Computed values

DFT-LDA run on rhombohedral UCdO4, (0001) biaxial strain, ε = +4.5% finished: direction-averaged hole mass m_h (harmonic mean) = 2.350 m_e
DFT (PBEsol) run on CrFe4Rh (F-43m) (remark: doubtful) finished: B_0 = 202 GPa
HSE06 hybrid DFT run on CoV3P4 (Pm) finished: calculated band gap = 0.00 eV
rVV10 run on C12H16CdN2Se8 (C2/m) (remark: without LO-TO splitting) finished: highest phonon wavenumber at q = 0 (without LO–TO splitting) = 3112 cm⁻¹
DD-PBE0 run on Ti4Rh4Sb3As (P-43m) finished: calculated band gap = 1.08 eV
r2SCAN meta-GGA run on KAuPSe3 (C2/m), +1.2% [100] uniaxial strain finished: strain-induced change in total energy = 0.230 meV/atom, σ (uniaxial, tension positive) = 0.258 GPa
rev-vdW-DF2 run on Ge3Cl2Br4 (P-3m1), (0001) biaxial strain, ε = +1.2% (remark: doubtful) finished: direction-averaged hole mass m_h (harmonic mean) = 1.168 m_e
WC run on BaPtSi (P213) (remark: doubtful: it includes the strain energy of another functional's geometry) finished: formation energy per atom = -0.96 eV atom⁻¹
MACE-MPA-0+D3(BJ) (machine-learned potential) run on Bi2OS2 (P4/nmm) finished: formation energy per atom = -0.87 eV atom⁻¹
WC run on α-elemental tin (Fd-3m), +3% [001]/[110] shear strain finished: density of states within about 0.2 eV of the Fermi energy = 0.077 states/eV per atom
PET-MAD-S 1.6 (machine-learned potential) run on AuPbSeF (P4/nmm) finished: min. optical phonon freq. at Γ (imag. as negative) = -69.68 cm⁻¹
SOGGA run on CaAu4Sb2 (R-3m) finished: atomic volume = 21.0 Å^3/atom
r²SCAN+D3(BJ)-ATM run on C10H6Cl2N2S2 (P-1), external pressure of 2 GPa finished: electron band mass = 0.81 m_e
r2SCAN meta-GGA run on ZrTi3Si3Ge (Pm), +1.8% shear strain between [100] and [010] finished: density of states within about 0.2 eV of the Fermi energy = 0.359 states/eV per atom, strain-induced change in total energy = 1.312 meV/atom, τ = 1.462 GPa
evGW@r²SCAN run on LiBa4TaNb2O12 (I4/mmm), using the LiSr4TaNb2O12 cell parameters finished: calculated band gap = 4.60 eV
r²SCAN+rVV10 run on Hf5PbSe8 (C2/m), (100) biaxial strain, ε = -2% finished: unit-cell edge length a = 28.75 Å, lattice parameter b = 3.541 Å, unit-cell parameter c = 6.226 Å, crystal density = 9.108 g/cc, avg. NN distance r_NN = 2.686 Å, shortest Se nearest-neighbour distance = 2.610 Å